Ti8IrPd3 [P4/mmm] by r²SCAN → 3d orbital population per Ti atom (occupied states) 2.9, titanium 3d band centre (filled states only, Fermi level at zero) -1.62 eV, 5d orbital population per Ir atom (occupied states) 8.0, iridium 5d band centre (filled states only, Fermi level at zero) -3.71 eV, 4d orbital population per Pd atom (occupied states) 9.2, palladium 4d band centre (filled states only, Fermi level at zero) -4.11 eV
triclinic C4H10N16O8 [P-1] by r²SCAN+rVV10 → pressure coefficient of the band gap dE_g/dP -105 meV/GPa, calculated derivative of the band gap with respect to ln V 2.04 eV, calculated derivative of the smallest direct gap with respect to ln V 2.04 eV, bulk modulus under hydrostatic loading 19.4 GPa
Sc2GeAt2 [R-3m] by r²SCAN+rVV10 → electron density-of-states effective mass 2.1 mₑ, effective density of states for electrons at T = 300 K 7.5e+19 per cm³, splitting between the lowest and second-lowest conduction bands 1.89 eV, effective mass of a hole (m*h) 0.49 mₑ, m*_DOS,h 1.1 mₑ, hole effective density of states (Nv) at 300 K 2.9e+19 per cm³
monoclinic SmCuS2 [P21/c] by r²SCAN → bulk-to-shear modulus ratio 1.91, longitudinal wave velocity 4.89 km s⁻¹, transverse acoustic velocity 2.72 km s⁻¹, Debye velocity 3.02 km s⁻¹, Debye temperature 335 K, κL,min 0.80 W/m·K
monoclinic AgSe [C2/c] by r²SCAN → imaginary part of the interband dielectric function at 0.5 eV 11, imaginary part of the interband dielectric function at 0.75 eV 6.7, imaginary part of the interband dielectric function at 1 eV 8.3, imaginary part of the interband dielectric function at 1.25 eV 12, imaginary part of the interband dielectric function at 1.5 eV 14, imaginary part of the interband dielectric function at 2 eV 10
In4SnS7 [Pc] by r²SCAN+rVV10 → electron density-of-states effective mass 0.44 mₑ, effective density of states for electrons at T = 300 K 7.3e+18 per cm³, splitting between the lowest and second-lowest conduction bands 0.34 eV, effective mass of a hole (m*h) 2.2 mₑ, m*_DOS,h 2.1 mₑ, hole effective density of states (Nv) at 300 K 7.9e+19 per cm³
monoclinic Sr3Mg2Sn4 [C2/m] by r²SCAN → elastic stiffness C11 57.0 GPa, elastic stiffness C12 31.0 GPa, elastic stiffness C13 16.7 GPa, elastic stiffness C22 84.5 GPa, elastic stiffness C23 13.9 GPa, elastic stiffness C33 85.8 GPa
tetragonal Ta5W4Ir [P4/mmm] by r²SCAN → CIE 1976 lightness 79, redness (a*) 1, CIELAB b* (+ yellow, − blue) 5, chroma in the CIE L*a*b* colour space 5